Q: What does rev-vdW-DF2 give for rhombohedral InPO3 (space group R3m, #160) (remark: doubtful)?
A: The average nearest-neighbor distance at the 3-coordinate In site is 2.255 Å.

Task: estimate the r2SCAN+D3(BJ) result for InB7N8 (space group Cm).
Answer: average nearest-neighbor distance at the 3-coordinate In site 2.125 Å

Q: What does r2SCAN+D3(BJ) give for monoclinic InB3N4 (space group C2/m, #12)?
A: The average nearest-neighbor distance at the 3-coordinate In site is 2.123 Å.